Calculated properties

According to PBEsol, CrNbS4 in Cmmm (no spin) has a D(E) averaged from about 0.4 eV below to about 0.4 eV above E<sub>F</sub> of 0.828 states/eV per atom and a ΔE vs. ferromagnetic start of 276.7 meV per Cr atom.